Simulation summary

gaseous CF3CF=CH2, name: 2,3,3,3-tetrafluoropropene by binary-encounter-Bethe (BEB) theory on G0W0 levels//ωB97X-D3(BJ) (remark: not checked against measurements) → electron-impact TICS at 100 eV 10.0 Å², electron-impact TICS at 200 eV 9.04 Å², electron-impact TICS at 500 eV 5.88 Å², electron-impact TICS at 1000 eV 3.72 Å²
gaseous BOI, name: iodooxoboron by binary-encounter-Bethe (BEB) theory on G0W0 levels//ωB97X-D3(BJ) (remark: not checked against measurements) → electron-impact TICS at 100 eV 7.35 Å², electron-impact TICS at 200 eV 5.76 Å², electron-impact TICS at 500 eV 3.35 Å², electron-impact TICS at 1000 eV 2.03 Å²
gaseous SnCl2, name: tin dichloride by binary-encounter-Bethe (BEB) theory on G0W0 levels//ωB97X-D3(BJ) (remark: not checked against measurements) → electron-impact TICS at 100 eV 10.5 Å², electron-impact TICS at 200 eV 7.79 Å², electron-impact TICS at 500 eV 4.33 Å², electron-impact TICS at 1000 eV 2.57 Å²
gaseous MgMeCl, name: chloro(methyl)magnesium by binary-encounter-Bethe (BEB) theory on G0W0 levels//ωB97X-D3(BJ) (remark: not checked against measurements) → electron-impact TICS at 100 eV 9.17 Å², electron-impact TICS at 200 eV 6.88 Å², electron-impact TICS at 500 eV 3.86 Å², electron-impact TICS at 1000 eV 2.29 Å²
gaseous InCl2(OCH2CF3), name: dichloro(2,2,2-trifluoroethoxo)indium by binary-encounter-Bethe (BEB) theory on G0W0 levels//ωB97X-D3(BJ) (remark: not checked against measurements) → electron-impact TICS at 100 eV 18.8 Å², electron-impact TICS at 200 eV 16.0 Å², electron-impact TICS at 500 eV 10.1 Å², electron-impact TICS at 1000 eV 6.29 Å²
gaseous SnCl3(NCO), name: trichloro(isocyanato)tin by binary-encounter-Bethe (BEB) theory on G0W0 levels//ωB97X-D3(BJ) (remark: not checked against measurements) → electron-impact TICS at 100 eV 16.7 Å², electron-impact TICS at 200 eV 13.2 Å², electron-impact TICS at 500 eV 7.71 Å², electron-impact TICS at 1000 eV 4.66 Å²
gaseous Ti(O)H2, name: dihydridooxotitanium by binary-encounter-Bethe (BEB) theory on G0W0 levels//ωB97X-D3(BJ) (remark: not checked against measurements) → electron-impact TICS at 100 eV 6.36 Å², electron-impact TICS at 200 eV 5.21 Å², electron-impact TICS at 500 eV 3.17 Å², electron-impact TICS at 1000 eV 1.95 Å²
gaseous W(CF3)Cl5, name: pentachloro(trifluoromethyl)tungsten by binary-encounter-Bethe (BEB) theory on G0W0 levels//ωB97X-D3(BJ) (remark: not checked against measurements) → electron-impact TICS at 100 eV 25.4 Å², electron-impact TICS at 200 eV 20.7 Å², electron-impact TICS at 500 eV 12.4 Å², electron-impact TICS at 1000 eV 7.58 Å²
gaseous WF5(OSiMe3), name: pentafluoro(trimethylsiloxo)tungsten by binary-encounter-Bethe (BEB) theory on G0W0 levels//ωB97X-D3(BJ) (remark: not checked against measurements) → electron-impact TICS at 100 eV 22.7 Å², electron-impact TICS at 200 eV 19.6 Å², electron-impact TICS at 500 eV 12.3 Å², electron-impact TICS at 1000 eV 7.64 Å²
gaseous BEtCl2, name: dichloro(ethyl)borane by binary-encounter-Bethe (BEB) theory on G0W0 levels//ωB97X-D3(BJ) (remark: not checked against measurements) → electron-impact TICS at 100 eV 13.8 Å², electron-impact TICS at 200 eV 10.7 Å², electron-impact TICS at 500 eV 6.18 Å², electron-impact TICS at 1000 eV 3.71 Å²
gaseous AsOF, name: fluorooxoarsenic by binary-encounter-Bethe (BEB) theory on G0W0 levels//ωB97X-D3(BJ) (remark: not checked against measurements) → electron-impact TICS at 100 eV 5.90 Å², electron-impact TICS at 200 eV 5.04 Å², electron-impact TICS at 500 eV 3.14 Å², electron-impact TICS at 1000 eV 1.95 Å²
gaseous ZrH2F2, name: difluorodihydridozirconium by binary-encounter-Bethe (BEB) theory on G0W0 levels//ωB97X-D3(BJ) (remark: not checked against measurements) → electron-impact TICS at 100 eV 7.41 Å², electron-impact TICS at 200 eV 6.32 Å², electron-impact TICS at 500 eV 3.97 Å², electron-impact TICS at 1000 eV 2.48 Å²
gaseous ZnCl2(OH2), name: aquadichlorozinc by binary-encounter-Bethe (BEB) theory on G0W0 levels//ωB97X-D3(BJ) (remark: not checked against measurements) → electron-impact TICS at 100 eV 11.9 Å², electron-impact TICS at 200 eV 9.86 Å², electron-impact TICS at 500 eV 6.18 Å², electron-impact TICS at 1000 eV 3.89 Å²
gaseous SiClBr3, name: tribromochlorosilane by binary-encounter-Bethe (BEB) theory on G0W0 levels//ωB97X-D3(BJ) (remark: not checked against measurements) → electron-impact TICS at 100 eV 17.2 Å², electron-impact TICS at 200 eV 12.9 Å², electron-impact TICS at 500 eV 7.19 Å², electron-impact TICS at 1000 eV 4.26 Å²
gaseous SiHClBrI, name: bromochloroiodosilane by binary-encounter-Bethe (BEB) theory on G0W0 levels//ωB97X-D3(BJ) (remark: not checked against measurements) → electron-impact TICS at 100 eV 14.9 Å², electron-impact TICS at 200 eV 11.0 Å², electron-impact TICS at 500 eV 6.12 Å², electron-impact TICS at 1000 eV 3.62 Å²
gaseous NbO2(OH), name: hydroxodioxoniobium by binary-encounter-Bethe (BEB) theory on G0W0 levels//ωB97X-D3(BJ) (remark: not checked against measurements) → electron-impact TICS at 100 eV 10.0 Å², electron-impact TICS at 200 eV 8.49 Å², electron-impact TICS at 500 eV 5.27 Å², electron-impact TICS at 1000 eV 3.27 Å²
gaseous C2H5Cl, name: chloroethane by binary-encounter-Bethe (BEB) theory on G0W0 levels//ωB97X-D3(BJ) (remark: not checked against measurements) → electron-impact TICS at 100 eV 9.06 Å², electron-impact TICS at 200 eV 7.06 Å², electron-impact TICS at 500 eV 4.07 Å², electron-impact TICS at 1000 eV 2.45 Å²
gaseous Al(SH)3, name: tris(sulfanyl)aluminium by binary-encounter-Bethe (BEB) theory on G0W0 levels//ωB97X-D3(BJ) (remark: not checked against measurements) → electron-impact TICS at 100 eV 14.2 Å², electron-impact TICS at 200 eV 10.5 Å², electron-impact TICS at 500 eV 5.79 Å², electron-impact TICS at 1000 eV 3.42 Å²
gaseous RuH2(PF3)4, name: dihydridotetrakis(trifluorophosphine)ruthenium by binary-encounter-Bethe (BEB) theory on G0W0 levels//ωB97X-D3(BJ) (remark: not checked against measurements) → electron-impact TICS at 100 eV 29.3 Å², electron-impact TICS at 200 eV 26.2 Å², electron-impact TICS at 500 eV 17.0 Å², electron-impact TICS at 1000 eV 10.7 Å²
gaseous nPrCOOH, name: butyric acid by binary-encounter-Bethe (BEB) theory on G0W0 levels//ωB97X-D3(BJ) (remark: not checked against measurements) → electron-impact TICS at 100 eV 13.5 Å², electron-impact TICS at 200 eV 11.1 Å², electron-impact TICS at 500 eV 6.66 Å², electron-impact TICS at 1000 eV 4.08 Å²
gaseous GaHBr2, name: dibromohydridogallium by binary-encounter-Bethe (BEB) theory on G0W0 levels//ωB97X-D3(BJ) (remark: not checked against measurements) → electron-impact TICS at 100 eV 11.0 Å², electron-impact TICS at 200 eV 8.48 Å², electron-impact TICS at 500 eV 5.03 Å², electron-impact TICS at 1000 eV 3.11 Å²